Calculations on a germanium-on-tellurium substitution in Bi3SbTe6 [R-3m, No. 166] (ordered alloy, 6c site with 3 Bi nearest neighbors at an average distance of 3.07 Å) with DD-RSH-CAM yield a Ge–Te nearest-neighbour bond length for charge +4 of 2.76 Å, an off-centre displacement of the Ge atom at charge +4 of 1.49 Å, a Ge–Bi nearest-neighbour bond length for charge -2 of 2.89 Å and an off-centre displacement of the Ge atom at charge -2 of 0.27 Å.